First-principles data

crystal & symmetry & theory & shear modulus (Hill average) [GPa] & Young's modulus (Hill average) [GPa] & elastic constant C11 [GPa] & elastic constant C12 [GPa] & elastic constant C13 [GPa] & elastic constant C33 [GPa] \\
\hline
AgCd$_{2}$GaS$_{4}$ & I$\bar{4}$2m & PET-OMat-S (machine-learned potential) & 18.62 & 50.25 & 71.49 & 49.78 & 47.31 & 68.46 \\